trigonal IrTeF (P3m1, no. 156) was studied in rev-vdW-DF2, where its ΔEf equals -0.62 eV atom⁻¹.
Within r2SCAN, tetragonal MoCuAl2 (P4/mmm, no. 123) (biaxially strained by +2.4% in the (100) plane) is found to have a calculated electronic band gap of 0.00 eV.
orthorhombic Ca2LaIr (Cmcm, no. 63) was studied in SevenNet-0 (machine-learned potential), where its Hill-averaged shear modulus GH equals 12.04 GPa, its Hill Young's modulus EH equals 31.79 GPa, its Poisson's ratio from the Hill-averaged bulk and shear moduli equals 0.320, its polycrystalline P-wave velocity equals 2.905 km s⁻¹, its transverse sound velocity vt of the polycrystalline aggregate equals 1.495 km s⁻¹ and its ΘD (elastic) equals 157.5 K.
trigonal Hf6GaAs2 (P3, no. 143) was studied in MACE-MPA-0 (machine-learned potential), where its elastic stiffness coefficient c44 equals 88.78 GPa, its Poisson's ratio from the Hill-averaged bulk and shear moduli equals 0.304, its polycrystalline P-wave velocity equals 4.196 km s⁻¹, its transverse sound velocity vt of the polycrystalline aggregate equals 2.228 km s⁻¹ and its ΘD (elastic) equals 277.1 K.
triclinic Ca2AlCrF10 (P-1, no. 2) (under an applied pressure of 3 GPa) was studied in N12, where its total magnetic moment per atom equals 0.21 μ_B/atom.
tetragonal Zr5WZn2 (I4/mmm, no. 139) (biaxially strained by -3% in the (110) plane) was studied in PBEsol, where its electronic density of states near the Fermi level (within about 0.2 eV) equals 1.074 states/eV per atom, its strain energy Es equals 9.961 meV per atom and its mean biaxial stress (tension positive) equals -2.914 GPa.
Within MS-PBEl, NiCuAl2 (Imm2) is found to have a ΔEf of -0.32 eV atom⁻¹.
rhombohedral BaAl2ZrO6 (R32, no. 155) was studied in SCAN (remark: doubtful: it includes the strain energy of another functional's geometry), where its ΔEf equals -3.26 eV atom⁻¹.
Within PBEsol, tetragonal SrLaCu2Ge12 (I4/mmm, no. 139) is found to have a ΔEf of -0.08 eV atom⁻¹.
cubic WIrCoCu (F-43m, no. 216) (under an applied pressure of 6 GPa) was studied in r2SCAN, where its total magnetic moment per atom equals 0.30 μ_B/atom.
Within HSE06, orthorhombic Fe7Co2Al3 (Immm, no. 71) (ordered, space group Immm, 67% unlike pairs) is found to have a total magnetic moment per atom of 1.91 μ_B/atom.
Measurements on Mn3Sn (P63/mmc) find a = 5.674, c = 4.537 Å (Ni3Sn (D0_19) type, Sn-saturated at 475-635 C, X-ray diffraction). Within r2SCAN, hexagonal Mn3Sn (P63/mmc, no. 194) is found to have a unit-cell parameter a of 5.754 Å, a lattice constant c of 4.602 Å, a D_calc of 7.135 g/cm³, an average nearest-neighbour interatomic distance of 2.828 Å and a minimum distance from Sn to any other atom of 2.858 Å.